Computed values

An O atom (neighbours Ga at 1.92 Å (which has 5 O), Zn at 1.97 Å (3 O), In at 2.30 Å (5 O), In at 2.37 Å (6 O); 3.67 Å from the defect) at an O vacancy (charge +2; the missing O was bonded to 1 In, 1 Ga and 1 Zn; nearest metals Zn at 2.3 Å, Zn at 2.8 Å, Ga at 3.0 Å, Ga at 3.0 Å and In at 3.2 Å) in amorphous InGaZnO4 (cooled at 3 K/ps) (1 eV broadening, energy scale calibrated to ZnO's measured peak) was studied in LAK with a full core hole on r2SCAN geometries (remark: such values missed their lab check; a learned potential made the glass), where its E_onset (O K-edge, σ = 0.25 Mb) equals 532.10 eV, its center of gravity of the O K-edge absorption from 528 to 548 eV equals 538.14 eV, its oxygen K-edge absorption peak energy (1st of 3 peaks) equals 534.4 eV, its energy of the 2nd of 3 maxima in the oxygen K-edge X-ray absorption spectrum equals 537.7 eV and its oxygen K-edge NEXAFS peak position (3rd peak out of 3) equals 545.5 eV.
CO neutral loss (Fe(CO)4(PF3)⁻ → Fe(CO)3(PF3)⁻, gas phase) was studied in ωB97M-V//ωB97X-D3(BJ) (remark: not checked against measurements; the double hybrid and the other functionals disagree; the ion is at best metastable), where its 0 K dissociation energy equals -0.06 eV.
A PKA on the S sublattice of MoS2 (2H, bonded to 3 Mo, 150-atom periodic cell, 0 K, lattice optimised with r2SCAN+rVV10, four-index PKA direction [-1 0.04 0.96 0.42], 4° from the closest bond, path 0.2 Å from the Mo atom lying 2.4 Å ahead, E_R = 24.8 eV (single run)) was studied in r2SCAN molecular dynamics, where its number of molybdenum vacancies remaining equals 0.00, its number of sulfur vacancies remaining equals 1, its final count of defect atoms (interstitials + shifted atoms + antisites) equals 1, its number of replacement atoms (excluding antisites) equals 0.00 and its final distance of the primary recoil atom from its original lattice site equals 5.6 angstrom.
Within rev-vdW-DF2//r2SCAN+rVV10, the reaction O-H* + AlMe3 → O-AlMe2* + CH4 (first ligand exchange) on α-cristobalite SiO2(101) with 2.4 OSiMe3 and 2.4 OH per nm² (simulation box cross-sectional area: 1.63 nm2) (remark: not checked against measurements) is found to have a reactant adsorption energy (negative if bound) of -0.82 eV, a ΔE_rxn (separated reactants → separated products) of -2.07 eV and a pre-desorption reaction energy E_rxn (vs. separated reactants) of -1.86 eV.
A Si atom (bonded to 3 C at 1.99 to 2.00 Å; 0.0 Å from the defect's centre; at the interface) at a Si dangling bond (backed by three C) (charge -1; at the interface) in a stack of 4H-SiC(1-100)/SiO2 interface structure was studied in HSE (remark: one small model of the interface), where its IAO-derived net atomic charge q(Si) in the ground state equals 0.30 e.
Within HSE, a vanadium-for-Si substitution in Si2N2O (space group Cmc21) (N↑ − N↓ equivalent to 2 μB at q = -1 and 3 μB at q = -2) is found to have a (2−/−) defect level above the top of the valence band of 6.24 eV and a (2−/−) defect level below the bottom of the conduction band of 0.35 eV.
Within TASK, Si on Zn's site near the interface of amorphous Al2O3 on ZnO(11-20) (ZnO side of interface 1, d = 2.4 Å) (remark: one site in one model; shallow levels aren't counted) is found to have a charge state stable throughout the band gap of ZnO of 2 e.
Within r2SCAN ΔSCF, an O atom (neighbours Ga at 1.86 Å (which has 4 O), Ga at 1.87 Å (4 O), Ga at 1.90 Å (4 O)) in amorphous Ga2O3 (a-Ga2O3) (undefected host, quenched structure no. 7) (remark: not checked against measurements; a learned potential made the glass) is found to have a core-electron binding energy shift ΔCEBE of O 1s from the O mean in the defect-free film of 0.93 eV.
Cl substituting for Cu at the Σ5 (310)[001] symmetric tilt grain boundary in θ-CuAl2 (with 2.2 solute atoms per square nanometre) was studied in r²SCAN (remark: may include another fault beside the boundary; the solute changed the boundary's structure), where its nearest-neighbor Cl-Al distance (shortest) equals 2.27 angstrom, its nearest-neighbor Cl-Cu distance (shortest) equals 2.38 angstrom, its Bader charge on the chlorine solute equals -1.02 e and its segregation-induced normal expansion of the grain boundary, relative to the undecorated boundary equals 0.35 angstrom.
Fe_La in hexagonal La2O3 (space group P-3m1) (charge +1, spin 3, about Cs symmetry, nucleus: O with 5 La at 2.68 to 2.80 Å and 4 O at 2.97 to 3.02 Å, 3.31 Å from the atom with the most spin) was studied in HSE, where its PAW-sphere p spin population of the atom equals 0.689 electrons.
An O atom (bonded to 1 Ga and 2 Zn at 1.80 to 1.95 Å) in amorphous indium gallium zinc oxide with an atomic ratio of In:Ga:Zn = 1:3:6 (undefected host, quenched structure no. 8) was studied in r²SCAN (remark: such values missed their lab check; a learned potential made the glass; the sign means little, as η is near 1), where its NQCC C_Q for ¹⁷O equals -3.12 MHz and its EFG asymmetry parameter η equals 0.99.
A N_O-N_O pair in o-HfO2 (space group Pca21) (lowest-energy structure taken separately for each charge) was studied in r²SCAN (remark: the spin is unsure; not checked against measurements), where its (+/2+) defect level above the top of the valence band equals 1.46 eV, its d(E_T − E_V)/dp, +2/+1 level equals -10 meV/GPa and its pressure coefficient of the energy separation from the (+2/+1) level up to the CBM equals 21 meV/GPa.
Within LDA, a parallel bilayer of WSi2N4 sliding from AbBcBbA BcCaCcB to AbBcBbA CaAbAaC stacking (at -2% biaxial strain, sites lettered from the bottom, anions in capitals) (remark: not checked against measurements) is found to have a 2D elastic coefficient C11 for an individual layer of 650.1 N/m and a 2D elastic coefficient C12 for an individual layer of 208.8 N/m.
Within RPBE on r2SCAN geometries, vacancy-assisted K migration in AuAl2 (space group Fm-3m) (substituting for Al, as a complex with a vacant Al site) (remark: the same calculation in r2SCAN missed its lab check; may not be converged with the cell's size) is found to have an activation energy of diffusion at a fixed vacancy concentration of -0.22 eV.
Within ωB97M-V/SMD//B3LYP-D4 with no outer waters and a literature proton hydration energy, the aqueous half-reaction [Ru(HO2)3(H2O)3]⁺ + e⁻ ⇌ [Ru(HO2)3(H2O)3] (ligand, in any protonation state: peroxide) (remark: this method missed its lab check; the method's mean absolute error on like measurements is 0.49 V; a structure keeps a stray imaginary mode) is found to have an E° vs SHE of 0.85 V.
Within harmonic transition-state theory on r2SCAN+rVV10//rev-vdW-DF2, cyclo[CH2CH2CHCHCH2CHCHCH](ads) + O(ads) → cyclo[CH2CHCHCH2CHCHCHCH](ads) + OH(ads) on Rh(100) (remark: the same calculation in rev-vdW-DF2 missed its lab check on barriers) is found to have a log10(k_f/s⁻¹) at 200 °C, per site at unit coverages of 3.8, a log10(k_f/s⁻¹) at 300 °C, per site at unit coverages of 5.3, a log10(k_f/s⁻¹) at 400 °C, per site at unit coverages of 6.4 and a 300 °C reverse rate constant per site at unit coverages, log10(k/s⁻¹) of -0.6.
gaseous Pt(CO)2(NCMe)⁺ (doublet, rearranged, cation of: (acetonitrile)dicarbonylplatinum) was studied in ωB97X-D3(BJ), where its shortest Pt–C interatomic distance equals 1.921 angstrom and its r(Pt-N) equals 2.056 angstrom.
N adatom on a freestanding MoSi2N4 monolayer was studied in HSE (remark: such values missed their lab check), where its (0/+) defect level above the top of the valence band equals 0.18 eV, its (0/+) defect level below the bottom of the conduction band equals 2.11 eV, its (+1/0) transition level referenced to vacuum equals -5.62 eV, its (−/0) defect level above the top of the valence band equals 1.19 eV, its (−/0) defect level below the bottom of the conduction band equals 1.10 eV and its (0/-1) transition level referenced to vacuum equals -4.61 eV.
Within transition-state theory on HSE06-D3(BJ)//r2SCAN+rVV10, the etch step Cl2(g) → Cl (held as an anion, near the surface but with no covalent bond to it) + Cl (on 1 Se) (Cl2 breaking its Cl-Cl bond) on monolayer WSe2 (simulation box with 1.51 nm² in-plane area) (remark: not checked against measurements) is found to have a common logarithm of the rate in s⁻¹ per empty site for crossing the barrier from the gas at 1 Torr and 25 °C of -15.5, a common logarithm of the rate in s⁻¹ per empty site for crossing the barrier from the gas at 1 Torr and 250 °C of -7.7, a common logarithm of the rate in s⁻¹ per empty site for crossing the barrier from the gas at 1 Torr and 600 °C of -3.3, a log10(k/s⁻¹) for barrier crossing from the adsorbed state at 25 °C of -11.0, a log10(k/s⁻¹) for barrier crossing from the adsorbed state at 250 °C of -1.0 and a log10(k/s⁻¹) for barrier crossing from the adsorbed state at 600 °C of 4.3.
Within ωB97M-V//ωB97X-D3(BJ), the reactant complex of the gas-phase abstraction Zn(C2H5)2 + O → Zn(CH3CH)(C2H5) + OH (triplet) (remark: not checked against measurements) is found to have a ΔH(298 K) relative to separated reactants of -116.5 kJ/mol.
an M-phase (P21/c) HfO2 (001) film with 6 layers of metal ions and vacuum on both sides (2×1 cell, bare, 1 Be_Hf + 1 V_O per 53 Å² cell, dopants in the second cation layer) was studied in r2SCAN+rVV10 (remark: this method missed its lab check; the doped film is only metastable with the dopants in the middle), where its Be dopant segregation energy referenced to the mid-film position, negative for favorable segregation equals -1.140 eV per Be.
Si_i in rhombohedral Bi2Se3 was studied in r2SCAN+rVV10 with HSE06 band edges (remark: a lower state may be missing; spin-orbit coupling matters here, and is left out; this method missed its lab check), where its (2+/4+) defect level above the top of the valence band equals 0.55 eV and its (2+/4+) defect level below the bottom of the conduction band equals 0.26 eV.
polar orthorhombic Hf0.5Zr0.5O2 (space group Pca2₁) ((011) epitaxial film, biaxial strain of -1%, alloy modelled by one Hf16Zr16O64 SQS, spatially uniform switching via a tetragonal structure) was studied in LDA (remark: not checked against measurements), where its barrier height for polarization switching equals 56.1 meV per formula unit and its spontaneous polarisation along c, taken as half the switched charge equals 58.5 μC cm⁻².
Zn on Al's site near the interface of amorphous Al2O3 on amorphous In3GaZn2O8 (4.8 Å into the amorphous Al2O3 from interface 2, at a site bonded to 5 O) was studied in HSE (remark: one site in one model; shallow levels aren't counted), where its thermodynamically stable charge state for all Fermi levels in the gap of amorphous In3GaZn2O8 equals -1 e.
Pd_Sn in inverse spinel Zn2SnO4 (space group P4122) was studied in DD-RSH-CAM, where its free-to-bound emission linewidth at 300 K (electron capture in charge state +1) equals 0.66 eV.
Within r2SCAN on r2SCAN+rVV10 geometries, a C atom (bonded to H and 2 C, and to Si of the surface; one of 2 alike) of intact adsorbed phenol on pristine p(2×2)-reconstructed Si(100) with buckled dimers (surface coverage 0.85 nm⁻²) is found to have a Bader charge on C in the ground state of -0.57 e, a final-state partial charge on C from Bader analysis, including the charge of the core hole of -1.33 e, a Bader electrons gained by the adsorbate upon core-hole creation (overestimates the charge transfer) of 0.39 and a range (max − min) of C 1s shifts over like atoms in the initial-state approximation of 0.09 eV.
Within r²SCAN, a Zn atom (bonded to 5 O at 1.98 to 2.35 Å) in amorphous Ga-Zn oxide (Ga:Zn = 1:1) (defect-free, quenched sample 5) (remark: such values missed their lab check; a learned potential made the glass) is found to have an electric quadrupole interaction constant C_Q(⁶⁷Zn) of -22.8 MHz and an EFG asymmetry parameter η of 0.28.
He trapped at a vacancy of Mo in Mo3Al (space group Pm-3n) (He next to 10 Mo and 4 Al) was studied in RPBE on rescaled r2SCAN geometries (remark: not checked against measurements), where its interstitial He–vacancy binding energy without zero-point correction (positive = attractive) equals 3.56 eV and its E_b(He–vacancy) for interstitial He (positive = bound, incl. r²SCAN ZPE) equals 3.57 eV.
Al(CH3)3 adsorbed on Ru(10-15) precovered with 1.8 acac per nm² (1.69 nm² cell, acac: acetylacetonate) was studied in rev-vdW-DF2, where its shortest interfacial Al–Ru bond, adsorbate Al to surface Ru equals 2.59 angstrom, its shortest interfacial C–Ru bond, adsorbate C to surface Ru equals 2.17 angstrom and its longest Al-C bond length in the adsorbate equals 2.37 angstrom.
the reaction Zr(N(CH3)2)4(g) + 7 AlH3(N(CH3)3)(g) → ZrAl3(s) + 4 AlH2(N(CH3)2)(g) + 7 N(CH3)3(g) + 13/2 H2(g) was studied in rev-vdW-DF2 (remark: this method missed its lab check, putting depositions too far uphill), where its electronic energy of reaction equals 1.76 eV, its reaction Gibbs energy at 200 °C with all gaseous species at partial pressures of 1 bar equals -4.37 eV, its reaction Gibbs energy at 300 °C with all gaseous species at partial pressures of 1 bar equals -5.54 eV and its reaction Gibbs energy at 400 °C with all gaseous species at partial pressures of 1 bar equals -6.72 eV.
K on Al's site in wurtzite AlN (space group P63mc) (charge -1, spin 1/2, about Cs symmetry, nucleus: Al with 4 N at 1.87 to 1.90 Å, 4.48 Å from the atom with the most spin, mean of 2 alike) was studied in HSE (remark: the isotropic part lacks core polarization), where its isotropic component of the aluminum-27 hyperfine interaction equals 4.78 MHz and its ²⁷Al dipolar hyperfine coupling b (A_∥ = a_iso + 2b) equals 1.51 MHz.
Within HISS, Ge on Ga's site with added H near the interface of Al2O3 on GaN(0001) (3.5 Å into the GaN from interface 1, the Ga face, (0001), of GaN against Al2O3) (remark: one site in one model; not checked against measurements) is found to have a binding energy E_b referenced to an isolated H atom, positive for a bound state, with the defect charge unchanged at +1 of -0.33 eV and a hydrogen binding energy referenced to the isolated atom in the n-type limit (Fermi energy at the CBM of GaN, positive if favorable) of 1.62 eV.